DFT results

r2SCAN run on TiIrGe (Pnma), (100) surface finished: γ_surf = 1.77 J m⁻²
r2SCAN run on Ti4O5 (P4/n) finished: mean atomic volume = 10.0 Å3/atom
the Boltzmann equation for a metal (r²SCAN, scaled by Ziman's formula, with PBEsol's spin-orbit correction) run on YAgSb2 (P4/nmm) finished: electrical resistivity due to phonon scattering at 77 K in the Ziman approximation, using r2SCAN with any correction for spin-orbit interaction = 5.32 uOhm cm
r2SCAN run on Li3Sr3Cd (Imm2) finished: magnetic moment = 0.00 μ_B/atom
HSE06 run on ZnIn2Te4 (I-4) finished: theoretical band gap = 1.69 eV [lab value: band gap 1.4 eV (indirect, photoconductivity)]
Boltzmann equation in r²SCAN+U run on CrZrO4 (C2/c) (remark: without scattering by spins) finished: r2SCAN+U anisotropy ratio (max/min) of the lattice thermal conductivity at 300 K = 1.62, smallest eigenvalue of the κ_lat tensor (r2SCAN+U, T = 300 K) = 5.51 W/(m·K), Tr(κ_ph)/3 at 300 K from the phonon Boltzmann equation at the r2SCAN+U level = 6.99 W/(m·K)
r2SCAN run on ScSbS3 (Pnma) finished: shear modulus = 21 GPa, modulus of elasticity in tension = 51 GPa
Boltzmann equation in r²SCAN+rVV10 run on cubic CdTe (F-43m) finished: fraction of the phonon thermal conductivity carried by interband tunneling at 300 K (r2SCAN BTE) = 2.00 %, r2SCAN Boltzmann-transport lattice thermal conductivity anisotropy (highest/lowest direction) at 300 K = 1.00, r2SCAN BTE phonon thermal conductivity κ_ph in the direction of poorest heat conduction at 300 K = 5.51 W/(m·K), mean ratio of phonon line width to phonon frequency at 300 K (DFT-BTE, r2SCAN) = 2.70 %, isotropic average of the lattice thermal conductivity tensor at 300 K (Boltzmann transport, r2SCAN meta-GGA) = 5.51 W/(m·K) [lab value: thermal conductivity 0.06 W/(cm K), or 6 W/(m K) (298 K, approximate value)]
Meep, on r²SCAN run on YMgNi4 (F-43m) finished: wire grid polarizer contrast ratio at 193 nm = 9.1 dB, TM transmittance of the wire-grid polarizer at 193 nm = 27 %
r2SCAN run on CuAlSeS (I2_12_12_1) finished: theoretical band gap = 1.82 eV
r²SCAN+rVV10 run on BaSn3S4 (P2_1/c) finished: mean atomic volume = 26.4 Å3/atom
r2SCAN run on CuNbTe2 (P2_1/m) finished: compression modulus = 70 GPa
r2SCAN run on La7Ir5 (C2/m) finished: shear modulus = 21 GPa, modulus of elasticity in tension = 58 GPa
HSE06, intrinsic part, bands filled at 300 K run on B2 CaHg finished: spin Hall conductivity (HSE06) = 30 ħ/e S/cm, HSE06 spin Hall conductivity with spin polarization parallel to the spin current = 0 ħ/e S/cm
r2SCAN run on RbAuS3(1 1 0) surface (C2/c) finished: γ_surf = 0.15 J m⁻²
PBEsol run on Hf6C (R-3) finished: ρ(300 K) for 8 nm × 8 nm wire = 68.0 uOhm cm
r2SCAN run on Ti5Ge2Sb2 (Cmce) finished: imaginary part of the interband dielectric function averaged over 800–2500 nm = 35.9, spectrally averaged (700–1350 nm) volume-normalised absorption of a small nanosphere in water = 6.5 μm² per μm³, spectrally averaged (400–700 nm) volume-normalised absorption of a small nanosphere in water = 13.8 μm² per μm³
r²SCAN+D4 run on TbBr (R-3m) finished: shear modulus = 14 GPa, modulus of elasticity in tension = 36 GPa
rev-vdW-DF2 run on GeSb3Se6 (R3) finished: magnetic moment = 0.00 μ_B/atom
HSE06 run on CuNiMnO4 (Imma) (remark: without scattering by spins, k-mesh untested) finished: lattice contribution to the a-axis thermal conductivity at 300 K (HSE06 + BTE) = 3.78 W/(m·K), HSE06-BTE κ_l ∥ b at 300 K = 8.74 W/(m·K), HSE06 κ_ph(300 K) along the crystallographic c axis from the Peierls–Boltzmann equation = 5.15 W/(m·K), average isotopically pure lattice thermal conductivity at 300 K (BTE, HSE06) = 5.92 W/(m·K), largest eigenvalue of the κ_l tensor at 300 K (HSE06 + BTE) = 8.74 W/(m·K)
r²SCAN's bands fitted to HSE06's (with spin-orbit coupling) run on CaZn2P2 (P-3m1), temperature: 600, bands: hse06, carriers: holes, doping: 19 finished: energy gap E_g of the band structure used, at the HSE06+SOC level = 1.51 eV
r2SCAN run on BaZnOSe (Cmcm) finished: magnetic moment = 0.00 μ_B/atom
HSE06 run on BaGa2O4 (P6_3) finished: mean atomic volume = 15.8 Å3/atom
PBE0 run on SrLu2O4 (Cmcm) finished: formation enthalpy = -3.42 eV/atom
a fit to the RPA's screening (on r²SCAN's bands) run on ordered ZnSe0.2S0.8 (I-4m2) finished: inverse range of the dielectric screening = 1.27 Å⁻¹
r²SCAN+rVV10 run on La2GeCl2 (P-3m1) finished: shear modulus = 21 GPa, modulus of elasticity in tension = 53 GPa
r2SCAN run on Ti2ZnC MAX phase finished: compression modulus = 133 GPa
r²SCAN+U run on NASICON-type MnTi4(PO4)6 (remark: the magnetic order is undecided) finished: magnetic moment = 0.14 μ_B/atom
PBE0 run on CaPbO3 (Pnma) finished: ion-clamped dielectric constant = 4.77, frequency of the softest optical mode at the Brillouin-zone center = -5 cm-1, max. Gamma-point phonon frequency (incl. LO/TO splitting) = 651 cm-1
r²SCAN+rVV10 run on CdAl4As4Se (R3m) finished: largest principal value of the r2SCAN BTE lattice thermal conductivity tensor at 300 K = 20.38 W/(m·K)
r2SCAN run on RbSc(SeO3)2 (P6_3mc) finished: formation enthalpy = -1.89 eV/atom
PBEsol, on the structure from r²SCANh run on Ba3Hf2O7 (I4/mmm) finished: electronic dielectric constant calculated with PBEsol = 4.55